Within HLE17, AgCuSc2Se4 (I-42m, #121) is found to have a calculated smallest direct gap of 1.779 eV.

Within vdW-DF2, SrZn2Pd3 (P6/mmm, #191) is found to have an energy of formation of -0.71 eV per atom.

I8Br3Cl (P1, #1) was studied in PET-OMat-S+D3(BJ) (machine-learned potential), where its bulk modulus equals 9 GPa.

Within PET-OMat-S (machine-learned potential), La2Ge2Se (R-3m, #166) (applied [0001]–[11-20] shear of +0.75%) is found to have a lowest optical phonon at the zone centre (negative if imaginary) of 84.13 cm⁻¹.

Within DFT (LDA), MgCdSTe (R3m) (+1% biaxial strain in the (0001) plane) is found to have a calculated band gap of 0.66 eV.

L12 AuNi3 was studied in HISS, where its calculated band gap equals 0.00 eV.

Within DFT (r2SCAN), MgCdGe2As4 (I-4, #82) is found to have a lowest optical phonon at the zone centre (negative if imaginary) of 59.11 cm⁻¹, a mean lattice thermal conductivity at 300 K of 8.971 W/(m K), a lattice thermal conductivity across the c axis at 300 K of 9.081 W/(m K), a lattice thermal conductivity along the c axis at 300 K of 8.750 W/(m K) and a mean lattice thermal conductivity at 300 K with a single isotope of each element of 9.149 W/(m K).

LiCuS (P-6m2, #187) was studied in DFT (LDA), where its elastic constant C44 equals 1.22 GPa and its Poisson's ratio (Hill average) equals 0.420.

WVS2Se2 (P-6m2) was studied in DFT (LDA) (remark: doubtful), where its energy of formation equals -0.87 eV per atom.

Within TASK, SrVP2O8 (C2/m, #12) is found to have a net moment of 0.08 μB per atom.

Within DFT (PBEsol), Li3CeBi2 (P-3m1) is found to have an energy of formation of -0.65 eV per atom.

HfMoC2 (P63/mmc, #194) was studied in DFT (LDA), where its density of states within about 0.2 eV of the Fermi level equals 0.034 states/eV per atom.

BaCoSiO6 (P312, #149) was studied in hybrid DFT (HSE06) (remark: not the ground state), where its calculated band gap equals 0.94 eV.

Within HSE06+D3, InSiS3 (P-31m) (+1% biaxial strain in the (0001) plane) is found to have a strain normal to the (0001) plane of -0.277 %.

AgInC4N4 (P-43m) (at 6 GPa) was studied in DFT (r2SCAN), where its lowest optical phonon at the zone centre (negative if imaginary) equals -119.9 cm⁻¹, its mean electronic relative permittivity equals 2.406, its long-wavelength refractive index (mean over directions) equals 1.551 and its birefringence (extraordinary less ordinary index) equals 0.000.

HfTaCu (P4/nmm, #129) was studied in MS-PBEl, where its energy of formation equals -0.09 eV per atom.

Within DFT (PBEsol), CuRhO2 (R-3m, #166) (lattice fixed to that of CuGaO2) is found to have a mean distance from the Rh site to its 6 nearest neighbours of 2.008 Å.

Cd2SnTe2Se2 (P2, #3) (P = 6 GPa) was studied in DFT (r2SCAN), where its lowest optical phonon at the zone centre (negative if imaginary) equals 34.16 cm⁻¹.

Ba2Se2S (P-1, #2) was studied in TM, where its calculated band gap equals 1.60 eV.

Hf5Co3 (P4/mmm, #123) was studied in SevenNet-0 (machine-learned potential), where its volume equals 17.4 Å³ per atom.

Ti3VC3N (Amm2, #38) was studied in AM05, where its density of states within about 0.2 eV of the Fermi level equals 0.359 states/eV per atom.

Ge4RuP4 (P1, #1) (ε_biax = -1.5% in the (001) plane) was studied in PET-MAD-S 1.6 (machine-learned potential) (remark: without LO-TO splitting), where its top optical phonon equals 389 cm⁻¹.

Within hybrid DFT (HSE06), TiTe (Pnma, #62) is found to have an energy of formation of -0.79 eV per atom.

AcCuOTe (P4/nmm) (+2% biaxial strain in the (001) plane) was studied in DFT (r2SCAN), where its static permittivity equals 18.5.